NdSb3Se6 (P21/m, no. 11), vacancy on the Nd sublattice (VNd) by the study of a defect in HSE06 (with r²SCAN+rVV10's lattice and size correction) (remark: 4f levels left out) -> EC − ED (HSE06) 1.08 eV, HSE06 acceptor ionisation energy of the defect, measured from the top of the valence band 0.06 eV, HSE06 energy separation between the deepest defect level and the nearest band edge 0.36 eV
Y3AlC3 (Pmma, no. 51) by r²SCAN+D4 -> theoretical density 4.39 g/cm³, formation energy with respect to competing phases -10 meV per atom, N(EF) 0.29 per eV per atom
TiNiSi-type DyPdAl by r²SCAN (remark: 4f moments left out) -> magnetization M 0.0 μB per atom
Li3CuMg8In4S16 (Cm, no. 8) by HSE06 -> theoretical energy gap 3.0 eV
Zr5AlSb3(11-20) slab (P63/mcm, no. 193) by r²SCAN -> work function 3.7 eV
PbLa4Se3 (I4/mmm, no. 139) by r²SCAN+rVV10 -> magnetization M 0.0 μB per atom
Nb5Se2 (I4/mmm, no. 139), scheme: MBD-FI, parts: layers by HSE06 without dispersion (on r²SCAN+rVV10's structures) -> HSE06 exfoliation energy without dispersion correction 1.3 meV/Å²
CrPt2(001) slab (I4/mmm, no. 139) by RPBE -> work function 4.8 eV
Ag2CdSnTe4 (I-42m, no. 121), interstitial H (H_i) by a hydrogen-like model (on r²SCAN's band mass) (remark: a hydrogen-like estimate) -> EC − ED (HSE06) 0.01 eV, HSE06 energy separation between the deepest defect level and the nearest band edge 0.01 eV
Ca47TiSn16O16 (I4/mmm, no. 139) by r²SCAN -> magnetization M 0.0 μB per atom
CaAl12(112) slab (I4/mmm, no. 139) by r²SCAN -> surface energy per unit area 0.9 J/m2
Pb16PdTi15O48 (I4mm, no. 107) by r²SCAN -> bulk modulus B 78 GPa
Y2O2(O2) (C2/m), (11-1) surface by r²SCAN+rVV10 -> E_vac − E_CBM (semilocal DFT) 1.66 eV, ionization energy (IE) calculated with a semilocal XC functional 5.93 eV
AgCuAl2S4 (I-42m, no. 121) by r²SCAN+rVV10 -> volume per atom 19 Å³/atom
MnAsS3 (C2/m), (100) surface by r²SCAN+rVV10 -> surface energy per unit area 0.6 J/m2
Bi2GeO5 (Cmc21, no. 36) by HSE06 (on a learned potential's structures, which DFT didn't relax again where its forces were small, with any size correction from that potential's own relaxations, and in HSE06's lattice) -> HSE06-calculated migration energy Em of Cu_i along the easiest route 0.332 eV
CaCu9Si2 (I41/amd, no. 141) by r²SCAN -> magnetization M 0.0 μB per atom
Fe2Co3Ga (P-3m1) by PBEsol -> volume per atom 11 Å³/atom
CuGaSnS4 (I-4, no. 82) by DD-RSH-CAM -> bandgap calculated with the DD-RSH-CAM functional 2.83 eV
Co8N (Fm-3m), (110) surface by r²SCAN -> work function 4.5 eV
aluminum monosulfide(0001) slab (P63/mmc, no. 194) by band alignment (HSE06, as a correction to r²SCAN+rVV10) -> height of the HSE06 conduction band edge above the water reduction level at pH 7 -0.17 eV, VBM offset below the O₂/H₂O redox level at pH 7 (HSE06) 0.95 eV, HSE06 limiting driving force for water splitting at pH 7 on the most stable surface -0.17 eV
Sr15Cu8MgIr8O48 (P1, no. 1) by r²SCAN -> formation enthalpy -1.8 eV/atom
MnCo4Ga5(001) slab (P4/mmm, no. 123) by r²SCAN -> surface energy per unit area 1.5 J/m2
Hg2CdTeS2 (Cmc21, no. 36) by r²SCAN+rVV10 -> magnetization M 0.0 μB per atom